{"compound": "InGaZnO₄ in a low-density amorphous state at 5.53 g/cm³", "system": "O atom (bonded to 1 Ga and 3 Zn; 3.49 Å from the defect) at an O vacancy holding one H (charge -1; as H on metal; the missing O was bonded to 1 In, 1 Ga and 1 Zn; nearest metals Zn at 1.8 Å, In at 2.4 Å, Ga at 2.8 Å, In at 2.9 Å and Zn at 3.0 Å)", "method": "HSE06 on r2SCAN geometries", "remark": "such values missed their lab check; a learned potential made the glass; metals trap two of the electrons, and in HSE06 such forms are almost never as stable as charge +1; includes a lasting rearrangement of the glass", "¹⁷O quadrupolar coupling constant C_Q [MHz]": 2.12}